First-principles data

## MnFeO3 (space group Ibca), gap: own, wavelength: 614, thickness: 200
r2SCAN+U with independent particles and r2SCAN+U's gap results
absorption coefficient at 614 nm: 3.86 per μm
theoretical maximum solar cell efficiency for a film 200 nm thick: 19.2 %
IPA optical dielectric constant: 6.32